Computed values

Calculations on the (11-20) surface plane of In2AlSb2As [P3m1] (6.6 Å thick) with DFT (PBE) (remark: doubtful: it includes the strain energy of another functional's geometry) yield a surface energy of 0.43 J/m^2.
With PET-OMat-S (machine-learned potential), we obtain for the (11-20) surface plane of wurtzite boron phosphide (11.2 Å thick) a surface energy of 1.70 J/m^2.
Calculations on the (100) surface plane of CrFe4 intermetallic [C2/m] (17.2 Å thick) with PET-OMat-S (machine-learned potential) yield a surface energy of 2.76 J/m^2.
Experiment gives Fe (Im-3m) a mean surface energy of 1.95 J/m² (in ultra high vacuum or helium). With MEAM (force field), we obtain for the (111) surface of bcc Fe [Im-3m] (6.6 Å film) a surface energy of 2.58 J/m^2.
Calculations on the (010) surface plane of α-tin monosulfide (8.0 Å thick) with PBE+rVV10L (remark: doubtful: it includes the strain energy of another functional's geometry) yield a surface energy of 0.51 J/m^2.
Calculations on the (010) surface plane of Ta2WCN2 [Amm2] (8.8 Å thick) with MACE-MPA-0 (machine-learned potential) yield a surface energy of 2.36 J/m^2.
Calculations on the (001) surface of TaNi2 [I4/mmm] (11.7 Å film) with EAM (force field) yield a surface energy of 1.69 J/m^2.
Calculations on the (010) surface of Cd4S2SeTe [Cm] (10.7 Å film) with DFT (PBEsol) yield a surface energy of 0.28 J/m^2.
With MACE-MPA-0 (machine-learned potential), we obtain for the (010) surface plane of gold indium antimonide (Au3In2Sb) [C2/m] (5.2 Å thick) a surface energy of 0.25 J/m^2.
Calculations on the (11-20) surface plane of CoFe intermetallic [R-3m] (8.9 Å thick) with EAM (force field) yield a surface energy of 2.02 J/m^2.
With PET-OMat-S (machine-learned potential), we obtain for the (111) surface plane of Ag3Pd intermetallic [Pm-3m] (4.7 Å thick) a surface energy of 0.89 J/m^2.
Calculations on the (110) surface plane of ordered Sc0.6In0.4N [I4/mmm] (6.9 Å thick) with r2SCAN meta-GGA (remark: doubtful: it includes the strain energy of another functional's geometry) yield a surface energy of 1.19 J/m^2.
Calculations on the (100) surface of Ga2AlSb3 [Imm2] (8.7 Å film) with PET-MAD-S 1.6 (machine-learned potential) yield a surface energy of 0.60 J/m^2.
Calculations on the (100) surface of WGeSi [I4mm] (6.5 Å film) with PET-OMAD-S (machine-learned potential) yield a surface energy of 2.47 J/m^2.
With DFT (PBEsol), we obtain for the (110) surface of Pb3S2Se [I4/mmm] (6.1 Å film) (remark: doubtful: it includes the strain energy of another functional's geometry) a surface energy of 0.22 J/m^2.
Calculations on the (10-10) surface plane of hafnium tantalum carbide (Hf2TaC3) [P-3m1] (8.3 Å thick) with r2SCAN meta-GGA (remark: doubtful: it includes the strain energy of another functional's geometry) yield a surface energy of 3.85 J/m^2.
With DFT (PBEsol), we obtain for the (11-20) surface plane of ordered AlP0.5Sb0.5 [R3m] (8.2 Å thick) a surface energy of 0.62 J/m^2.
Calculations on the (001) surface plane of B20 ruthenium monosilicide (9.5 Å thick) with SevenNet-l3i5 (machine-learned potential) yield a surface energy of 1.81 J/m^2.
With r2SCAN meta-GGA, we obtain for the (11-20) surface plane of ScCu2N2I [P-6m2] (4.8 Å thick) a surface energy of 0.60 J/m^2.
Calculations on the (110) surface plane of β1-Cu3Al (6.2 Å thick) with r2SCAN meta-GGA (remark: doubtful: it includes the strain energy of another functional's geometry) yield a surface energy of 1.60 J/m^2.
With DFT-LDA, we obtain for the (11-20) surface of Co2NiSi6 [P-3m1] (7.5 Å film) (remark: doubtful: it includes the strain energy of another functional's geometry) a surface energy of 2.07 J/m^2.
Calculations on the (110) surface plane of LiAsSe2 [C2/m] (5.4 Å thick) with r2SCAN meta-GGA yield a surface energy of 0.13 J/m^2.
With PET-MAD-S 1.6+D3(BJ) (machine-learned potential), we obtain for the (111) surface of cubic Ag2O [Pn-3m] (8.1 Å film) a surface energy of 0.83 J/m^2.
With rigid-ion Morse (force field), we obtain for the (100) surface of SnGeO4 [P-421m] (9.3 Å film) a surface energy of 2.04 J/m^2.
Calculations on the (11-20) surface plane of BaZrPI [R3m] (4.1 Å thick) with DFT (PBE) (remark: doubtful: it includes the strain energy of another functional's geometry) yield a surface energy of 0.53 J/m^2.
With DFT (PBEsol), we obtain for the (110) surface plane of AlRhCo2 intermetallic [Pmmm] (6.3 Å thick) a surface energy of 1.89 J/m^2.
Calculations on the (010) surface of In2Ga2PAs3 [Cm] (4.1 Å film) with DFT (PBEsol) yield a surface energy of 0.47 J/m^2.
With r2SCAN meta-GGA, we obtain for the (110) surface plane of quaternary Heusler VFeCoAl (6.0 Å thick) (remark: doubtful: it includes the strain energy of another functional's geometry) a surface energy of 2.56 J/m^2.
With r2SCAN meta-GGA, we obtain for the (110) surface plane of ordered Mg0.5Zn0.5O [P4/mmm] (12.6 Å thick) (remark: doubtful: it includes the strain energy of another functional's geometry) a surface energy of 0.88 J/m^2.
With DFT (PBE), we obtain for the (110) surface plane of zinc blende aluminum phosphide [F-43m] (11.7 Å thick) a surface energy of 0.90 J/m^2.
Experimentally, ZrO2 (tetragonal, P42/nmc) has a mean surface energy of 0.9 J/m² (powder, nanostructure, surface enthalpy, nanocrystalline, area from XRD crystallite size, oxide melt solution calorimetry). Calculations on the (101) surface plane of t-zirconia (8.8 Å thick) with SevenNet-0+D3(BJ) (machine-learned potential) yield a surface energy of 1.29 J/m^2.
Calculations on the (110) surface plane of ZrTi2N2O [I4mm] (6.6 Å thick) with revPBE (remark: doubtful: it includes the strain energy of another functional's geometry) yield a surface energy of 0.94 J/m^2.